Computed values

initially clean anatase TiO2(101) after adsorption of 7.8 HCl/nm², 1.16 nm² cell by r²SCAN+rVV10 (remark: from a provisional projection) → average ICOHP of the H-O bonds for added H coordinated to 1 O -9.17 eV, mean H-O bond order (ICOBI) for added H bonded to 1 O 0.74
rearranged configuration of a-SiO2 with surface OH after HF adsorption at 5.5 molecules/nm², 1.45 nm² cell by r²SCAN+rVV10 (remark: a rebuilt layer, which a real surface needn't reach; from a provisional projection; one patch of a glass that a learned potential made) → average ICOHP of the H-O bonds for added H coordinated to 1 O -8.75 eV, mean H-O bond order (ICOBI) for added H bonded to 1 O 0.69
hydroxylated monoclinic HfO2 (001) surface with 7.6 bridging OH/nm², after uptake of 3.8 HCl/nm², 1.05 nm² cell by r²SCAN+rVV10 (remark: from a provisional projection) → average ICOHP of the H-O bonds for added H coordinated to 1 O -9.10 eV, mean H-O bond order (ICOBI) for added H bonded to 1 O 0.75
initially bare monoclinic ZrO2(-111), after adsorbing 3.0 HBr per nm², 1.33 nm² cell by r²SCAN+rVV10 (remark: a rebuilt layer, which a real surface needn't reach; from a provisional projection) → average ICOHP of the H-O bonds for added H coordinated to 1 O -9.07 eV, mean H-O bond order (ICOBI) for added H bonded to 1 O 0.76
surface-hydroxylated bixbyite In2O3(111) (3.4 × 10¹⁴ bridging OH/cm²) after HCl uptake of 4.5 × 10¹⁴ cm⁻², 1.78 nm² cell by r²SCAN+rVV10 (remark: a rebuilt layer, which a real surface needn't reach; from a provisional projection) → average ICOHP of the H-O bonds for added H coordinated to 1 O -9.05 eV, mean H-O bond order (ICOBI) for added H bonded to 1 O 0.76
hydroxylated wz-ZnO(0001) with a bridging OH density of 5.6 nm⁻², after HF adsorption to 7.4 nm⁻², 1.08 nm² cell by r²SCAN+rVV10 (remark: a rebuilt layer, which a real surface needn't reach; from a provisional projection; the polar slab has an unscreened field) → average ICOHP of the H-O bonds for added H coordinated to 1 O -9.10 eV, mean H-O bond order (ICOBI) for added H bonded to 1 O 0.72